r2SCAN run on Co2OF2 in C2/m, #12 finished: total magnetic moment per atom = 1.20 μB/atom
PET-MAD-S 1.6+D3(BJ) (machine-learned potential) run on ordered Cd0.5Zn0.5Te in R3m, #160 finished: cell volume per atom = 31.1 Å³/atom
PBEsol run on LaGa2 in P6/mmm, #191 finished: average DOS within approximately ±0.2 eV of the Fermi level = 0.577 states/eV per atom, mean Fermi velocity ⟨v_F⟩ = 4.517 10⁵ m/s
LDA run on HfPtSi2 in Pmc21, -3.6% biaxial strain in the (010) plane (remark: doubtful: it relaxed to a cell whose proportions differ from the given one's by over 8%) finished: average DOS within approximately ±0.2 eV of the Fermi level = 0.430 states/eV per atom, energy difference ΔE with respect to the unstrained lattice = 26.98 meV/atom, mean in-plane normal stress in the tension-positive convention = -8.262 GPa